Computed values

low-density amorphous InGaZnO$_4$ (5.24 g/cm³), Zn atom (bonded to 4 O; 2.78 Å from the defect) at an O vacancy (charge +2; the missing O was bonded to 1 Ga and 3 Zn; nearest metals Zn at 1.8 Å, Ga at 2.0 Å, Zn at 2.8 Å, Zn at 2.8 Å and In at 3.5 Å) by r2SCAN (remark: such values missed their lab check; a learned potential made the glass; includes a lasting rearrangement of the glass) => ⁶⁷Zn C_Q -45.4 MHz, EFG asymmetry parameter η 0.70